amorphous TiO2 with 4.1 OH per nm², reaction O-H* + Ru(EtCp)2 → O-Ru(EtCp)* + EtCpH (Ru(EtCp)2 = bis(ethylcyclopentadienyl)ruthenium) at a full inhibitor layer of butanethiol (bound by BuSH + OH* → C4H9S* + H2O; 2.7 per nm²), less one molecule per cell,, 1.46 nm² cell, gas at 10 Pa | transition-state theory on r2SCAN+rVV10 (remark: not checked against measurements; one patch of a glass that a learned potential made; with estimated vibrations) | log10 of the frequency factor for reaction of the adsorbed molecule in s⁻¹ at 250 °C 12.7 | log10 of the forward rate constant from the adsorbed state (s⁻¹) at 250 °C -7.7
bare Cu(111), reaction [C5H9O2]* + Ru(tmm)(CO)3 → [C5H9O2]Ru(tmm)(CO)2* + CO (Ru(tmm)(CO)3 = tricarbonyl(trimethylenemethane)ruthenium) at a full inhibitor layer of pivalic acid (bound by tBuCOOH → C5H9O2* + ½ H2; 3.4 per nm²), 1.48 nm² cell, gas at 10 Pa | transition-state theory on r2SCAN+rVV10 (remark: not checked against measurements; a higher saddle may lie on the way; an unconfirmed saddle; with estimated vibrations) | log10 of the frequency factor for reaction of the adsorbed molecule in s⁻¹ at 250 °C 13.0 | log10 of the forward rate constant from the adsorbed state (s⁻¹) at 250 °C -12.7
amorphous SiO2 with 4.1 OH per nm², reaction O-[C3H9Si]* + Hf(MeCp)2Me(OMe) → O-Hf(MeCp)2(OMe)* + [C3H9Si]Me (Hf(MeCp)2Me(OMe) = methoxo(methyl)bis(methylcyclopentadienyl)hafnium) at a full inhibitor layer of (dimethylamino)trimethylsilane (bound by SiMe3(NMe2) + H* → SiC3H9* + C2H7N; 2.8 per nm²), less one molecule per cell,, 1.45 nm² cell, gas at 10 Pa | transition-state theory on r2SCAN+rVV10 (remark: not checked against measurements; an unconfirmed saddle; one patch of a glass that a learned potential made; the slab has a lower form; with estimated vibrations) | log10 of the frequency factor for reaction of the adsorbed molecule in s⁻¹ at 250 °C 10.8 | log10 of the forward rate constant from the adsorbed state (s⁻¹) at 250 °C -11.9
amorphous HfO2 with 6.7 OH per nm², reaction [C6H6N]* + HfCl4 → Cl* + [C6H6N]HfCl3 at a full inhibitor layer of aniline (bound by aniline + OH* → C6H6N* + H2O; 4.2 per nm²), less one molecule per cell,, 1.19 nm² cell, gas at 10 Pa | transition-state theory on r2SCAN+rVV10 (remark: not checked against measurements; from a constrained structure, not a true saddle; one patch of a glass that a learned potential made; the products lie above the transition state; with estimated vibrations) | log10 of the frequency factor for reaction of the adsorbed molecule in s⁻¹ at 250 °C 13.1 | log10 of the forward rate constant from the adsorbed state (s⁻¹) at 250 °C 6.8
a-Al2O3 (7.2 OH/nm²), reaction O-[C3H9Si]* + MoO2Cl2 → O-MoOCl2(O[C3H9Si])* at a full inhibitor layer of (dimethylamino)trimethylsilane (bound by SiMe3(NMe2) + H* → SiC3H9* + C2H7N; 2.7 per nm²), less one molecule per cell,, 1.11 nm² cell, gas at 10 Pa | transition-state theory on r2SCAN+rVV10 (remark: not checked against measurements; from a constrained structure, not a true saddle; one patch of a glass that a learned potential made; the slab has a lower form; with estimated vibrations) | log10 of the frequency factor for reaction of the adsorbed molecule in s⁻¹ at 400 °C 13.2 | log10 of the forward rate constant from the adsorbed state (s⁻¹) at 400 °C 0.5
non-crystalline Ta2O5 with 4.7 OH groups per square nanometre and Ru(CO)3(tmm·H) grafted onto O by reaction of Ru(tmm)(CO)3 with a surface O-H group, reaction Ru(CO)3(tmm·H)* + H2 → Ru(CO)2(tmm·H)(H2)* + CO, 1.27 nm² cell, gas at 10 Pa | transition-state theory on r2SCAN+rVV10 (remark: not checked against measurements; a lower path may exist; one patch of a glass that a learned potential made; the slab has a lower form; with estimated vibrations) | log10 of the frequency factor for reaction of the adsorbed molecule in s⁻¹ at 250 °C 11.3 | log10 of the forward rate constant from the adsorbed state (s⁻¹) at 250 °C -1.9
amorphous WO3 with 4.1 OH per nm² (a model of tungsten's native oxide), reaction [C2H3O2]* + Hf(NMe2)4 → NMe2* + [C2H3O2]Hf(NMe2)3 (Hf(NMe2)4 = tetrakis(dimethylamido)hafnium) at a full inhibitor layer of acetic acid (bound by AcOH + OH* → C2H3O2* + H2O; 3.4 per nm²), 1.46 nm² cell, gas at 10 Pa | transition-state theory on r2SCAN+rVV10 (remark: not checked against measurements; from a constrained structure, not a true saddle; may be too low, as electrons probably enter the slab's coarsely sampled conduction band; one patch of a glass that a learned potential made; with estimated vibrations) | log10 of the frequency factor for reaction of the adsorbed molecule in s⁻¹ at 250 °C 13.1 | log10 of the forward rate constant from the adsorbed state (s⁻¹) at 250 °C -4.0
bare Mo(110), reaction Hf(NMe2)4 → Hf(NMe2)3* + NMe2* (Hf(NMe2)4 = tetrakis(dimethylamido)hafnium) at a full inhibitor layer of ethanol (bound by EtOH → C2H5O* + ½ H2; 5.9 per nm²), less one molecule per cell,, 1.54 nm² cell, gas at 10 Pa | transition-state theory on r2SCAN+rVV10 (remark: not checked against measurements; the inhibitors move aside, over an unknown barrier; the reference layer relaxed to a lower form; with estimated vibrations) | log10 of the frequency factor for reaction of the adsorbed molecule in s⁻¹ at 250 °C 9.0 | log10 of the forward rate constant from the adsorbed state (s⁻¹) at 250 °C -15.0
clean TiN(100), reaction MoO2Cl2 → MoO2Cl* + Cl* at a full inhibitor layer of 1,2,4-triazole (bound by triazole → C2H2N3* + ½ H2; 5.6 per nm²), less one molecule per cell,, 1.78 nm² cell, gas at 10 Pa | transition-state theory on r2SCAN+rVV10 (remark: not checked against measurements; its electronic state is in doubt; with estimated vibrations) | log10 of the frequency factor for reaction of the adsorbed molecule in s⁻¹ at 400 °C 13.2 | log10 of the forward rate constant from the adsorbed state (s⁻¹) at 400 °C 6.6
bare Ru(0001), reaction [C4H9S]* + AlMe2(OiPr) → Me* + [C4H9S]AlMe(OiPr)* (AlMe2(OiPr) = isopropoxodimethylaluminium) at a full inhibitor layer of butanethiol (bound by BuSH → C4H9S* + ½ H2; 5.7 per nm²), less one molecule per cell,, 1.57 nm² cell, gas at 10 Pa | transition-state theory on r2SCAN+rVV10 (remark: not checked against measurements; from a constrained structure, not a true saddle; the top may be a constrained point on the way into the layer; with estimated vibrations) | log10 of the frequency factor for reaction of the adsorbed molecule in s⁻¹ at 250 °C 11.4 | log10 of the forward rate constant from the adsorbed state (s⁻¹) at 250 °C 11.1
bare W(110) surface, reaction HfCp(NMe2)3 → Hf(C5H5)(NMe2)2* + NMe2* (HfCp(NMe2)3 = (cyclopentadienyl)tris(dimethylamido)hafnium) at a full inhibitor layer of C6H6 (bound by C6H6 → C6H5* + ½ H2; 2.7 per nm²), 1.48 nm² cell, gas at 10 Pa | transition-state theory on r2SCAN+rVV10 (remark: not checked against measurements; from a constrained structure, not a true saddle; the inhibitors move aside, over an unknown barrier; with estimated vibrations) | log10 of the frequency factor for reaction of the adsorbed molecule in s⁻¹ at 250 °C 8.2 | log10 of the forward rate constant from the adsorbed state (s⁻¹) at 250 °C -20.7
a-Si3N4 with 4.3 F/nm² and 4.3 NH/nm², reaction F* + Hf(NMe2)4 → NMe2* + HfF(NMe2)3 (Hf(NMe2)4 = tetrakis(dimethylamido)hafnium), 1.16 nm² cell, gas at 10 Pa | transition-state theory on r2SCAN+rVV10 (remark: this method missed its lab check on sticking probabilities; its edge-sharing tetrahedra may be unusually reactive; one patch of a glass that a learned potential made; the slab has a lower form; with estimated vibrations) | log10 of the frequency factor for reaction of the adsorbed molecule in s⁻¹ at 250 °C 12.7 | log10 of the forward rate constant from the adsorbed state (s⁻¹) at 250 °C 2.8
Cu2O(100) with 5.6 bridging OH/nm² (model of native copper oxide), reaction HfCl4 → HfCl3* + Cl* at a full inhibitor layer of butanethiol (bound by BuSH + OH* → C4H9S* + H2O; 5.6 per nm²), less one molecule per cell,, 1.43 nm² cell, gas at 10 Pa | transition-state theory on r2SCAN+rVV10 (remark: not checked against measurements; from a constrained structure, not a true saddle; the top may be a constrained point on the way into the layer; with estimated vibrations) | log10 of the frequency factor for reaction of the adsorbed molecule in s⁻¹ at 250 °C 12.2 | log10 of the forward rate constant from the adsorbed state (s⁻¹) at 250 °C 4.6
amorphous Si2N2O surface terminated with 1.7 NH2, 3.4 OH and 3.4 NH groups per nm², reaction N-H* + PH3 → N-PH2* + H2, 1.18 nm² cell, gas at 10 Pa | transition-state theory on r2SCAN+rVV10 (remark: this method missed its lab check on sticking probabilities; its edge-sharing tetrahedra may be unusually reactive; one patch of a glass that a learned potential made; the slab has a lower form) | log10 of the frequency factor for reaction of the adsorbed molecule in s⁻¹ at 250 °C 10.1 | log10 of the forward rate constant from the adsorbed state (s⁻¹) at 250 °C -12.0
amorphous MoO3 with 4.1 OH/nm² (model of the native oxide on Mo), reaction MoCl5 → MoCl4* + Cl* at a full inhibitor layer of aniline (bound by aniline + OH* → C6H6N* + H2O; 2.7 per nm²), 1.46 nm² cell, gas at 10 Pa | transition-state theory on r2SCAN+rVV10 (remark: not checked against measurements; a structure isn't fully relaxed; from a constrained structure, not a true saddle; one patch of a glass that a learned potential made; with estimated vibrations) | log10 of the frequency factor for reaction of the adsorbed molecule in s⁻¹ at 400 °C 13.2 | log10 of the forward rate constant from the adsorbed state (s⁻¹) at 400 °C 10.7
clean C54-TiSi2(001) surface, reaction HfCp(NMe2)3 → Hf(NMe2)3* + C5H5* (HfCp(NMe2)3 = (cyclopentadienyl)tris(dimethylamido)hafnium), 1.57 nm² cell, gas at 10 Pa | transition-state theory on r2SCAN+rVV10 (remark: this method missed its lab check on sticking probabilities; a higher saddle may lie on the way; the adsorbed molecule has a nearly broken bond; the slab has a lower form; with estimated vibrations) | log10 of the frequency factor for reaction of the adsorbed molecule in s⁻¹ at 250 °C 12.0 | log10 of the forward rate constant from the adsorbed state (s⁻¹) at 250 °C 6.8